Calculated properties

Cd2STe (space group Pmn21), (100) surface, 10.9 Å film
functional: r²SCAN
electron affinity: 3.98 eV

MoZrN(110) slab (space group P4/nmm, No. 129), 9.0 Å film
functional: r²SCAN
density of states within about 0.2 eV of the Fermi level: 0.385 states/eV per atom

CoNiCuAl2 (space group P3m1), (11-20) surface, 5.9 Å film
functional: r²SCAN
surface energy: 1.77 J/m²

Ta4W3Ru (space group Pmmm), neutral N interstitial, 32-atom cell, from the pure elements
functional: HSE06
remark: doubtful: it includes the strain energy of another functional's geometry
formation energy: -0.78 eV

IrAu8 (space group I4/mmm), Cu substituting for Au (next to 11 Au and 1 Ir), 12.5% Cu
functional: AM05
density of states within about 0.4 eV of the Fermi level: 0.557 states/eV per atom

normal spinel Al₂NiO₄, As(Al), 6.25% As
functional: HSE06
net spin moment of the cell: 16 μB
largest spin moment on one atom: 1.730 μB

Sn₄Ag₁₁Ni (space group Pmm2, No. 25), In(Ag) (site 1 of 7), 1 in 22
functional: PBEsol
substitution energy: 0.32 eV

CoFe₃Mn (space group Cmmm, No. 65)
functional: r²SCAN
remark: doubtful
formation energy: -0.01 eV per atom